Computed values

Compound & Symmetry & System & Theory & Remark & Result \\
\hline
C-type scandium(III) oxide & - & point defect Znᵢ & HSE06 hybrid DFT & a lower state may be missing; the host's gap may be too narrow; this method missed its lab check & E(2+/0) - E_VBM 4.57 eV; E_CBM - E(2+/0) 1.15 eV; E(0/2−) - E_VBM 5.34 eV; E_CBM - E(0/2−) 0.38 eV \\
alpha-arsenic(III) telluride & - & point defect F_Te, Wyckoff letter i, multiplicity 4, bonded to 3 As, mean bond length 2.82 Å & r²SCAN+rVV10 with HSE06 band edges & spin-orbit coupling matters here, and is left out; this method missed its lab check & E(+/−) - E_VBM 0.54 eV; E_CBM - E(+/−) 0.22 eV \\
O_i in a-In-Ga-Zn-O (In:Ga:Zn = 2:1:1) & - & peroxide-type site, coordination in charge state 0: O_a (Ga 2.09 Å, In 2.29 Å), O_b (In 2.18 Å, In 2.19 Å) & r2SCAN meta-GGA & a learned potential made the glass; not checked against measurements, and a related check on crystals missed; one site in one model & E(0/2−) - E_VBM 0.66 eV \\
Pd_Mo defect in a free-standing 2H-MoS₂ monolayer & - & - & dielectric-dependent range-separated hybrid r²SCAN & such values missed their lab check & E(2+/+) - E_VBM -0.16 eV; E_CBM - E(2+/+) 2.92 eV; (+2/+1) charge transition level relative to the vacuum level -6.82 eV; E(+/0) - E_VBM 0.81 eV; E_CBM - E(+/0) 1.94 eV; (+1/0) charge transition level relative to the vacuum level -5.85 eV \\
zinc blende Si₀.₅Ge₀.₅ & F4̄3m & point defect Wᵢ, alloy with ordered site occupancy, spin-only moment 1 μ_B at charge state +1, 0 μ_B at charge state 0 & HISS & this method missed its lab check & E(+/0) - E_VBM 0.49 eV; E_CBM - E(+/0) 0.86 eV \\
BiSbTe3 & P2/m & Hf on Bi's site, an ordered alloy & HSE06 + a hydrogenic model with r²SCAN's band mass & an unsure finite-size correction; spin-orbit coupling matters here, and is left out; less sure for a partly filled d or f shell; this method missed its lab check & E(+/0) - E_VBM 0.62 eV; E_CBM - E(+/0) 0.00 eV \\
LiNbO3-type lithium tantalate & - & point defect Sb_Ta & DD-RSH-CAM & the carriers may be the host's own; a charge may not be stable & E(2+/+) - E_VBM 1.24 eV; E_CBM - E(2+/+) 5.39 eV \\
4H-silicon carbide & - & Va_C-Va_Si associate, carbon and silicon sites both quasi-cubic, net magnetic moments of 1 and 0 μB for charge states -1 and -2 respectively, charge state -2 in a metastable configuration & HSE06 hybrid DFT & - & E(−/2−) - E_VBM 2.35 eV; E_CBM - E(−/2−) 0.79 eV \\